Formula; Space group; Theory; Result
Ti3C2Ta; P63/mmc; HSE06; density of states within about 0.4 eV of the Fermi energy 0.459 states/eV per atom
ZrPtSTe3; Pm, no. 6; r2SCAN+D3(BJ); density of states within about 0.4 eV of the Fermi energy 0.222 states/eV per atom
MoRuIrSi3; Pmm2, no. 25; r2SCAN; "density of states within about 0.4 eV of the Fermi energy 0.442 states/eV per atom; maximum zone-centre phonon frequency ω_max of the modelled cell 370.9 cm^-1"
SnTiMoS5Se; Cm, no. 8; TASK; density of states within about 0.4 eV of the Fermi energy 0.406 states/eV per atom